compound & symmetry & theory & result \\
\hline
BaCa$_{2}$(AsO$_{4}$)$_{2}$ & R-3, #148 & r2SCAN & Ca quadrupolar coupling constant C$_{Q}$ (absolute value) 0.450 MHz; frequency of the uppermost Ca NQR line 0.096 MHz; EFG V$_{zz}$ (As) -2.97 ×10²¹ V/m²; EFG asymmetry parameter η at the As site 0.00; As quadrupolar coupling constant C$_{Q}$ (absolute value) 22.3 MHz; frequency of the uppermost As NQR line 11.2 MHz \\
ZnNiCoF$_{6}$ & P-31c, #163 & r2SCAN+U & Ni quadrupolar coupling constant C$_{Q}$ (absolute value) 0.596 MHz; frequency of the uppermost Ni NQR line 0.298 MHz; EFG V$_{zz}$ (Co) 9.77 ×10²¹ V/m²; EFG asymmetry parameter η at the Co site 0.00; Co quadrupolar coupling constant C$_{Q}$ (absolute value) 99.2 MHz; frequency of the uppermost Co NQR line 21.3 MHz \\
NaNbF$_{6}$ & R-3, #148 & r2SCAN & Nb quadrupolar coupling constant C$_{Q}$ (absolute value) 1.06 MHz; frequency of the uppermost Nb NQR line 0.177 MHz; EFG V$_{zz}$ (F) 4.10 ×10²¹ V/m²; EFG asymmetry parameter η at the F site 0.03 \\
RbLiMnBr4 & P21/m & r2SCAN+U+rVV10 & Li quadrupolar coupling constant C$_{Q}$ (absolute value) 0.055 MHz; frequency of the uppermost Li NQR line 0.029 MHz; EFG V$_{zz}$ (Mn) -4.18 ×10²¹ V/m²; EFG asymmetry parameter η at the Mn site 0.54; Mn quadrupolar coupling constant C$_{Q}$ (absolute value) 33.4 MHz; frequency of the uppermost Mn NQR line 9.53 MHz \\
Ba$_{2}$Au$_{3}$Sn$_{4}$Bi & P-4m2, #115 & r2SCAN & Bi quadrupolar coupling constant C$_{Q}$ (absolute value) 417 MHz; frequency of the uppermost Bi NQR line 69.6 MHz \\
TiVCr & Cmcm, #63 & r2SCAN & V quadrupolar coupling constant C$_{Q}$ (absolute value) 0.509 MHz; frequency of the uppermost V NQR line 0.101 MHz; EFG V$_{zz}$ (Cr) -0.84 ×10²¹ V/m²; EFG asymmetry parameter η at the Cr site 0.38; Cr quadrupolar coupling constant C$_{Q}$ (absolute value) 3.04 MHz; frequency of the uppermost Cr NQR line 1.55 MHz \\
BaIr$_{2}$GaGe & P4/nmm, #129 & r2SCAN & Ga quadrupolar coupling constant C$_{Q}$ (absolute value) 0.194 MHz; frequency of the uppermost Ga NQR line 0.097 MHz; EFG V$_{zz}$ (Ge) -2.20 ×10²¹ V/m²; EFG asymmetry parameter η at the Ge site 0.00; Ge quadrupolar coupling constant C$_{Q}$ (absolute value) 10.4 MHz; frequency of the uppermost Ge NQR line 1.74 MHz \\
NbNi$_{2}$Pt$_{8}$ & C2/m, #12 & r2SCAN & Ni quadrupolar coupling constant C$_{Q}$ (absolute value) 16.0 MHz; frequency of the uppermost Ni NQR line 8.36 MHz \\
CsTl$_{2}$IF$_{2}$ & P2$_{1}$/m, #11 & r2SCAN+rVV10 & I quadrupolar coupling constant C$_{Q}$ (absolute value) 134 MHz; frequency of the uppermost I NQR line 37.7 MHz; EFG V$_{zz}$ (F) 3.92 ×10²¹ V/m²; EFG asymmetry parameter η at the F site 0.53 \\
Ca$_{2}$MgPd$_{2}$ & Immm, #71 & r2SCAN & Mg quadrupolar coupling constant C$_{Q}$ (absolute value) 10.9 MHz; frequency of the uppermost Mg NQR line 2.98 MHz \\
Na$_{2}$TiTe$_{3}$O$_{12}$ & C2/m, #12 & r2SCAN & Ti quadrupolar coupling constant C$_{Q}$ (absolute value) 11.9 MHz; frequency of the uppermost Ti NQR line 2.38 MHz \\
Hf$_{3}$Zr$_{3}$GeSb$_{2}$ & P-62m, #189 & r2SCAN & Zr quadrupolar coupling constant C$_{Q}$ (absolute value) 3.87 MHz; frequency of the uppermost Zr NQR line 1.16 MHz; EFG V$_{zz}$ (Ge) -8.49 ×10²¹ V/m²; EFG asymmetry parameter η at the Ge site 0.00; Ge quadrupolar coupling constant C$_{Q}$ (absolute value) 40.3 MHz; frequency of the uppermost Ge NQR line 6.71 MHz \\
BaCaSiS$_{4}$ & P2$_{1}$/m, #11 & r2SCAN+rVV10 & Ca quadrupolar coupling constant C$_{Q}$ (absolute value) 1.81 MHz; frequency of the uppermost Ca NQR line 0.368 MHz; EFG V$_{zz}$ (Si) -0.59 ×10²¹ V/m²; EFG asymmetry parameter η at the Si site 0.77 \\
ordered K$_{2.5}$Na$_{0.5}$OCl & Amm2, #38 & r2SCAN+rVV10 & O quadrupolar coupling constant C$_{Q}$ (absolute value) 0.925 MHz; frequency of the uppermost O NQR line 0.277 MHz \\
CrMnFeGa & I-4m2 & r2SCAN & Mn quadrupolar coupling constant C$_{Q}$ (absolute value) 7.39 MHz; frequency of the uppermost Mn NQR line 2.22 MHz; EFG V$_{zz}$ (Fe) 5.16 ×10²¹ V/m²; EFG asymmetry parameter η at the Fe site 0.00; EFG V$_{zz}$ (Ga) -1.77 ×10²¹ V/m²; EFG asymmetry parameter η at the Ga site 0.00 \\
CsRbTiSe$_{2}$S & C2/m, #12 & r2SCAN+rVV10 & Rb quadrupolar coupling constant C$_{Q}$ (absolute value) 8.53 MHz; frequency of the uppermost Rb NQR line 4.52 MHz; EFG V$_{zz}$ (Ti) 5.12 ×10²¹ V/m²; EFG asymmetry parameter η at the Ti site 0.43; Ti quadrupolar coupling constant C$_{Q}$ (absolute value) 30.6 MHz; frequency of the uppermost Ti NQR line 6.43 MHz \\
Mg$_{6}$Ga$_{5}$N & R-3c, #167 & r2SCAN & N quadrupolar coupling constant C$_{Q}$ (absolute value) 0.138 MHz; frequency of the uppermost N NQR line 0.103 MHz \\
Mn(NO$_{3}$)$_{2}$ & Pa-3, #205 & r2SCAN+U & N quadrupolar coupling constant C$_{Q}$ (absolute value) 0.358 MHz; frequency of the uppermost N NQR line 0.269 MHz; EFG V$_{zz}$ (O) 21.5 ×10²¹ V/m²; EFG asymmetry parameter η at the O site 0.68; O quadrupolar coupling constant C$_{Q}$ (absolute value) 13.3 MHz; frequency of the uppermost O NQR line 3.72 MHz \\
Ba$_{3}$Pd$_{2}$Ag & R-3c, #167 & r2SCAN & Pd quadrupolar coupling constant C$_{Q}$ (absolute value) 228 MHz; frequency of the uppermost Pd NQR line 68.5 MHz; EFG V$_{zz}$ (Ag) -18.2 ×10²¹ V/m²; EFG asymmetry parameter η at the Ag site 0.00 \\
NH$_{3}$BH$_{3}$ & Cmc2$_{1}$, #36 & r2SCAN+rVV10 & B quadrupolar coupling constant C$_{Q}$ (absolute value) 1.42 MHz; frequency of the uppermost B NQR line 0.713 MHz \\
YTiSbO$_{6}$ & P-31c, #163 & r2SCAN & O quadrupolar coupling constant C$_{Q}$ (absolute value) 3.94 MHz; frequency of the uppermost O NQR line 1.12 MHz \\
MnIn$_{2}$Ti$_{2}$S$_{6}$ & C2/m, #12 & r2SCAN & In quadrupolar coupling constant C$_{Q}$ (absolute value) 72.5 MHz; frequency of the uppermost In NQR line 12.0 MHz; EFG V$_{zz}$ (Ti) -1.36 ×10²¹ V/m²; EFG asymmetry parameter η at the Ti site 0.82; Ti quadrupolar coupling constant C$_{Q}$ (absolute value) 8.09 MHz; frequency of the uppermost Ti NQR line 1.61 MHz \\
Sc$_{3}$Ru$_{2}$PdGa$_{3}$ & P-62m, #189 & r2SCAN & Ru quadrupolar coupling constant C$_{Q}$ (absolute value) 64.5 MHz; frequency of the uppermost Ru NQR line 19.3 MHz; EFG V$_{zz}$ (Pd) 6.85 ×10²¹ V/m²; EFG asymmetry parameter η at the Pd site 0.00; Pd quadrupolar coupling constant C$_{Q}$ (absolute value) 109 MHz; frequency of the uppermost Pd NQR line 32.8 MHz \\
ZrNiZn$_{4}$ & Pmma, #51 & r2SCAN & Ni quadrupolar coupling constant C$_{Q}$ (absolute value) 15.0 MHz; frequency of the uppermost Ni NQR line 7.84 MHz \\